Calculated properties

compound, method, remark, result, lab value
YGe3(001)/RbHoSe2(0001) interface, r²SCAN+rVV10 with HSE06 band edges, this method failed a lab check: a barrier's change between two metals on one substrate; 4f levels left out, n-type SBH 2.53 eV; p-type SBH 0.0376 eV, -
Pd(111) deposited on Zn2PN3(100), r²SCAN+rVV10, this method failed a lab check: work of separation, interfacial work of separation 2.07 J/m², -
Au(111)/InAs(111)A interface, r²SCAN+rVV10 with HSE06 band edges, this method failed a lab check: a barrier's change between two metals on one substrate, n-type SBH -0.0707 eV; p-type SBH 0.361 eV, Au on InAs: Schottky barrier for holes 0.47 eV (interface Fermi level relative to valence band maximum)
Th3N4(0001) deposited on Rb2Se3(110), r²SCAN+rVV10, -, interfacial work of separation 0.412 J/m²; d_min (film–substrate) 2.60 Å; interfacial dipole shift 0.663 eV, -
BaO2(001)/TiS3(001) heterointerface, r²SCAN+rVV10 with HSE06 band edges, -, valence band offset of the film with respect to the substrate -0.179 eV; conduction band offset of the film with respect to the substrate 2.59 eV, -
β-AlInxGa1−xO3 (x = 0.5)–β-(AlxGa1−x)2O3 (x = 0.125) heterointerface (substrate: β-Ga2O3(−201)), a dielectric-dependent hybrid + spin-orbit coupling, this method failed a lab check: barrier for holes, valence band offset of the first layer with respect to the second layer 0.251 eV, -
"ScSi(010) deposited on Hf(0001), lattice match 2", r²SCAN+rVV10, -, interfacial work of separation 2.64 J/m²; d_min (film–substrate) 2.85 Å; contact potential difference -1.90 eV, -
"Ba2ZnN2(110) deposited on cubic CdS(110), lattice match 2", r²SCAN+rVV10, -, interfacial work of separation 0.841 J/m²; d_min (film–substrate) 2.28 Å; interfacial dipole shift -2.18 eV, -
trigonal Si3N4(10-10)/Cu3VS4(110) heterointerface, r²SCAN+rVV10 with HSE06 band edges, -, valence band offset of the film with respect to the substrate -0.0918 eV; conduction band offset of the film with respect to the substrate 4.05 eV, -
ScAl3N4(010) [wurtzite (11-20)]/NdRhO3(011) heterointerface, r²SCAN+rVV10 with HSE06 band edges, 4f levels left out, valence band offset of the film with respect to the substrate -0.865 eV; conduction band offset of the film with respect to the substrate 1.91 eV, -
Hg0.625Mg0.375Se0.0625Te0.9375–HgxMg1−xTe (x = 0.375) heterointerface (substrate: CdTe(001)), HSE06 + spin-orbit coupling, -, conduction band offset of the second layer with respect to the first layer 0.458 eV; valence band offset of the first layer with respect to the second layer 0.257 eV; computed energy gap of the first layer 0.703 eV; computed energy gap of the second layer 1.42 eV, -
"GaF3(01-12)/Sr3SiO(010) heterointerface, lattice match 3", r²SCAN+rVV10 with HSE06 band edges, -, valence band offset of the film with respect to the substrate -5.92 eV; conduction band offset of the film with respect to the substrate 1.16 eV, -
Co2FeAl(110) deposited on Fe(110), r²SCAN+rVV10, -, interfacial work of separation 5.66 J/m²; d_min (film–substrate) 2.41 Å; contact potential difference -0.187 eV, -
LiO(10-10) deposited on SnS2(0001), r²SCAN+rVV10, -, interfacial work of separation 0.282 J/m²; d_min (film–substrate) 2.40 Å; interfacial dipole shift -1.66 eV, -
vertical PbO/HfS3 heterostructure of monolayers, r²SCAN+rVV10 with HSE06 band edges, this method failed a lab check: barrier for holes, valence band offset of the bottom layer with respect to the top layer -0.988 eV, -
"Rb2O(110)/SrTiO3(100) heterointerface, lattice match 3", r²SCAN+rVV10 with HSE06 band edges, -, valence band offset of the film with respect to the substrate 0.612 eV; conduction band offset of the film with respect to the substrate 0.0231 eV, -